Calculated properties

| Compound | Space group | System | Functional | Density of states within about 0.4 eV of the Fermi level [states/eV per atom] |
|---|---|---|---|---|
| Sn4Cu3AgNi8 | P4/mmm, no. 123 | point defect As_Sn (next to 4 Ag, 2 Cu and 8 Ni), sublattice concentration 1/8 | PBEsol | 0.571 |